Calculated properties

HSE06 predicts that SnC₂N₄ (space group #224) has a volume per atom of 27.5 A^3/atom.

PBEsol+DMFT predicts that VTiHfSe₆ (space group #8) (uniaxially strained by -1.5% along [010]) has a largest persistent d-electron local moment in the paramagnet of 1.123 μB, a maximum short-time (τ = 0) d-shell moment of 2.035 μB and a mass enhancement m*/m of 1.831.